First-principles data

* TiWTaC3 (P3m1, #156): PBEsol+DMFT largest paramagnetic-state d-shell local moment at long times 0.065 μ_B, maximum instantaneous local moment of a d shell 1.509 μ_B, m*/m_band 1.024